Ti-In compound TiIn$_{3}$ (space group I4/mmm), (100) slab, 6.2 Å thick film
functional: DFT-HSE06
remark: doubtful
density of states N(E) averaged over approximately E$_{F}$ ± 0.2 eV: 0.648 states/eV per atom

ordered SnAs$_{0.8}$P$_{0.2}$ (space group I4/mmm)
functional: DFT-PBEsol
remark: doubtful
density of states N(E) averaged over approximately E$_{F}$ ± 0.2 eV: 0.402 states/eV per atom

L12 YTl$_{3}$, (111) slab, 5.4 Å thick film
functional: DFT-r2SCAN
remark: doubtful
density of states N(E) averaged over approximately E$_{F}$ ± 0.2 eV: 0.644 states/eV per atom

TaMo$_{3}$S$_{4}$Se$_{4}$ (space group Pm), 2D slab, 1L
functional: DFT (LDA)
density of states N(E) averaged over approximately E$_{F}$ ± 0.2 eV: 0.331 states/eV per atom

Ba-Hf-Au-Ga compound BaHfAu$_{2}$Ga$_{2}$ (space group P$\bar{6}$m2)
functional: DFT-r2SCAN
density of states N(E) averaged over approximately E$_{F}$ ± 0.2 eV: 0.449 states/eV per atom

CaRh$_{2}$Ge$_{2}$ (calcium rhodium germanide) (space group P4/nmm), (100) slab, 6.3 Å thick film
functional: DFT (LDA)
density of states N(E) averaged over approximately E$_{F}$ ± 0.2 eV: 0.551 states/eV per atom

Zr-Co-Au compound Zr$_{2}$Co$_{2}$Au (space group P4/mbm), (100) slab, 3.4 Å thick film
functional: DFT-HSE06
density of states N(E) averaged over approximately E$_{F}$ ± 0.2 eV: 0.391 states/eV per atom
spin polarisation in the vicinity of the Fermi level: 26.33 %
maximum atom-resolved spin moment: 1.712 μ_B

V-Cr compound V$_{5}$Cr$_{3}$ (space group P4/mmm), (110) slab, 10.2 Å thick film
functional: DFT-HSE06
density of states N(E) averaged over approximately E$_{F}$ ± 0.2 eV: 0.638 states/eV per atom

TiPd (space group P4/mmm), (110) surface, 3.9 Å film
functional: r2SCAN+rVV10
density of states N(E) averaged over approximately E$_{F}$ ± 0.2 eV: 1.656 states/eV per atom

Mn3Ge (space group P63/mmc), (10-11) surface, 6.0 Å film
functional: HISS
density of states N(E) averaged over approximately E$_{F}$ ± 0.2 eV: 0.317 states/eV per atom
spin polarisation in the vicinity of the Fermi level: 1.07 %
maximum atom-resolved spin moment: 4.068 μ_B

MnP-type ZrTe, (110) slab, 10.0 Å thick film
functional: DFT-PBEsol
density of states N(E) averaged over approximately E$_{F}$ ± 0.2 eV: 0.870 states/eV per atom

SrPdP (space group P-6m2), (11-20) surface, 6.1 Å film
functional: MS-PBEl
density of states N(E) averaged over approximately E$_{F}$ ± 0.2 eV: 0.964 states/eV per atom

Ni$_{3}$GaTe$_{2}$ (nickel gallium telluride) (space group P6$_{3}$/mmc), 2D slab, 4 ML
functional: v2-sregTM
density of states N(E) averaged over approximately E$_{F}$ ± 0.2 eV: 0.613 states/eV per atom

Hf$_{3}$Rh$_{2}$PdGaAl$_{2}$ (space group Amm2)
functional: DFT (LDA)
density of states N(E) averaged over approximately E$_{F}$ ± 0.2 eV: 0.489 states/eV per atom

Ba-Ag compound BaAg$_{2}$ (space group P6/mmm), (11$\bar{2}$0) slab, 14.4 Å thick film
functional: optB88-vdW
density of states N(E) averaged over approximately E$_{F}$ ± 0.2 eV: 0.344 states/eV per atom

LaRu$_{2}$Sb$_{2}$ (lanthanum ruthenium antimonide) (space group I4/mmm), (101) slab, 12.3 Å thick film
functional: DFT-r2SCAN
density of states N(E) averaged over approximately E$_{F}$ ± 0.2 eV: 0.688 states/eV per atom

2H-Au
functional: OFR2
density of states N(E) averaged over approximately E$_{F}$ ± 0.2 eV: 0.298 states/eV per atom
Fermi-surface average of v$_{F}$: 12.65 10⁵ m/s

Pd-Ag-Sn compound PdAg$_{4}$Sn (space group C2/m), (010) slab, 8.5 Å thick film
functional: optB88-vdW
density of states N(E) averaged over approximately E$_{F}$ ± 0.2 eV: 0.297 states/eV per atom

Ti4AuZn (space group P4/mmm), (110) surface, 6.4 Å film
functional: BLYP
density of states N(E) averaged over approximately E$_{F}$ ± 0.2 eV: 1.688 states/eV per atom

ScZrSnC (scandium zirconium tin carbide) (space group P$\bar{6}$m2)
functional: DFT (LDA)
density of states N(E) averaged over approximately E$_{F}$ ± 0.2 eV: 0.342 states/eV per atom

V4MoPt5 (space group P4/mmm), (101) surface, 10.6 Å film
functional: DFT-r2SCAN
remark: doubtful: the cell isn't fully relaxed
density of states N(E) averaged over approximately E$_{F}$ ± 0.2 eV: 0.783 states/eV per atom
spin polarisation in the vicinity of the Fermi level: 12.31 %
maximum atom-resolved spin moment: 1.944 μ_B

Sr-Ca-Zn compound Sr$_{3}$Ca$_{4}$Zn (space group P4/mmm)
functional: DFT-PBEsol
density of states N(E) averaged over approximately E$_{F}$ ± 0.2 eV: 1.147 states/eV per atom
G$_{VRH}$: 9.32 GPa
Young's modulus (Voigt–Reuss–Hill average): 23.77 GPa
single-crystal elastic constant C11: 34.23 GPa
single-crystal elastic constant C12: 5.95 GPa
single-crystal elastic constant C13: 13.44 GPa

RuNi2Cu (space group P4/mmm), (110) surface, 5.4 Å film
functional: DFT-r2SCAN
density of states N(E) averaged over approximately E$_{F}$ ± 0.2 eV: 1.247 states/eV per atom

V-Mo compound V$_{5}$Mo$_{3}$ (space group P4/mmm)
functional: DFT-PBEsol
density of states N(E) averaged over approximately E$_{F}$ ± 0.2 eV: 0.998 states/eV per atom